Computed values

At the HSE06 level, Mo6GaGe (Pm-3) (remark: doubtful: it includes the strain energy of another functional's geometry) shows a mixing energy relative to Mo3Ge and Mo3Ga in the Pm-3n structure of -7.065 meV/atom.